Computed values

HSE06 on r²SCAN+rVV10 geometries run on unsupported (101) nanosheet comprising 8 cationic layers of orthorhombic Pca21-ZrO2, polarization along c, 1 F⁻ adsorbed on the positive surface and 1 H⁺ on the negative surface per 37 Å² cell (remark: not checked against measurements; the bare film is only metastable) finished: adsorption energy ΔE_ads of HF on the bare slab, normalized per pair of surface charges added (negative if stabilizing) = -3.410 eV
one-shot HSE06 on r²SCAN+rVV10 orbitals and geometries run on freestanding Hf0.5Zr0.5O2 membrane with (100) faces and 8 cation layers, derived from the tetragonal P42/nmc polymorph, hkl for a, b, c = 3.6, 3.6, 5.2 Å, Hf and Zr on alternating planes, 1 units of 3 O exchanged for 2 N on each face, per 37 Å² cell (remark: not checked against measurements; the bare film is only metastable; it may have no barrier to the lower form; only metastable) finished: reaction energy per 3 O replaced by 2 N in the bare film, consuming NH3 and releasing H2O (negative if favorable) = 3.907 eV, ionization energy shift with respect to the bare film (referenced to the bulk band edge, average of both faces) = -0.89 eV
r²SCAN+rVV10 run on vacuum-separated HfO2 (100) slab containing 6 cation planes and constructed from the antipolar orthorhombic structure (space group Pbca), orientation given for a 10.0 × 5.2 × 5.0 Å bulk cell, 1 × 2 nitrogen atoms replacing 1 × 3 oxygen atoms per 26 Å² cell on each face (remark: not checked against measurements; the bare film is only metastable) finished: reaction energy per 3 O replaced by 2 N in the bare film, consuming NH3 and releasing H2O (negative if favorable) = 5.207 eV, ionization energy shift with respect to the bare film (referenced to the bulk band edge, average of both faces) = -0.30 eV
PBEsol on r²SCAN+rVV10 geometries run on theta-Al2O3 (001) slab model (space group C2/m, 6 cation layers, no substrate), 1 O removed per face with 2 F added for each, per 34 Å² cell, 2×1 periodicity, orientation indexed to a = 11.8 Å, b = 2.9 Å, c = 5.6 Å (remark: not checked against measurements) finished: surface reaction energy for HF on the bare film, per O swapped for 2 F with H2O eliminated (negative if downhill) = -2.384 eV